rSCAN predicts that ordered ScAl0.5Ga0.5O3 [R3] (remark: doubtful: it includes the strain energy of another functional's geometry) has an energy of mixing from ScAlO3 and ScGaO3 in the R3c structure of 4.809 meV/atom.